Crystal; Symmetry; Theory; Result
cubic Ga4Bi3N; Pm-3m, No. 221; r2SCAN meta-GGA; "density ρ 8.289 g/cm^3; avg. NN distance r_NN 2.845 angstrom; lattice parameter a 5.691 angstrom; mean bond length between the Bi site and its 6 nearest neighbours 2.845 angstrom"
orthorhombic CoNiAgCu; Pmm2, No. 25; MACE-MPA-0 (machine-learned potential); "G_VRH 48.00 GPa; polycrystalline Young's modulus (Hill) 129.2 GPa; Poisson's ratio (Voigt–Reuss–Hill average) 0.346; polycrystalline P-wave velocity 4.717 km/s; transverse sound velocity v_t of the polycrystalline aggregate 2.290 km/s; Debye temperature Θ_D from the average sound velocity 324.9 K"